Simulation summary

DFT-HSE06 predicts that ordered Ga0.6In0.4Bi (space group I-4m2) (+0.8% (100) biaxial strain) has a calculated bandgap energy of 0.00 eV.